Crystal & Space group & System & Theory & Remark & Result \\
\hline
TiB$_{2}$ & P6/mmm, No. 191 & O trapped at a vacancy of B & DFT-r2SCAN & not checked against measurements & log10 of the vacancies per host atom needed to trap half of the O (100 °C) -44.6; log10 of the vacancies per host atom needed to trap half of the O (400 °C) -25.1; log10 of the vacancies per host atom needed to trap half of the O (800 °C) -16.0 \\
gas-phase reaction InH2(SiH3) → InH2 + SiH3 & - & - & PBE0-D3(BJ) & not checked against measurements & bond dissociation enthalpy at 298 K 255.3 kJ/mol; reaction entropy at 298 K and 1 bar 123 J/(mol K) \\
NiAl & Pm-3m, No. 221 & step along [1-10] on the (110) surface, unreconstructed, one layer high, from the vicinal (4 4 -1) surface with terraces 11.4 Å wide, lowest-energy edge termination in PBEsol at midway chemical potentials, whose least coordinated atom is Al with 7 neighbours, with 0.5 more Al atoms per period than the crystal and its terraces would have & LDA on rescaled PBEsol geometries & such dipoles came out smaller than the few measured ones & step dipole moment per period (positive if it lowers the work function) 0.233 D \\
amorphous 2:2:1 indium-gallium-zinc oxide & - & O atom (bonded to 1 In and 2 Ga at 1.82 to 2.11 Å), defect-free, quenched sample 2 & LAK on r2SCAN geometries & such values missed their lab check; a learned potential made the glass & quadrupole coupling C_Q of ¹⁷O 4.40 MHz \\